Calculated properties

## low-density amorphous InGaZnO4 (5.24 g/cm³), O atom (bonded to 2 In and 1 Zn; 2.89 Å from the defect) at interstitial H (charge -1; as H on metal; nearest metals Zn at 1.6 Å, Zn at 1.7 Å, Ga at 3.0 Å, In at 3.1 Å and Zn at 3.1 Å)
r²SCAN results
remark: such values missed their lab check; a learned potential made the glass; usually not the lowest form at this charge; includes a lasting rearrangement of the glass
quadrupole coupling C_Q of ¹⁷O: 5.15 MHz
field-gradient asymmetry η: 0.57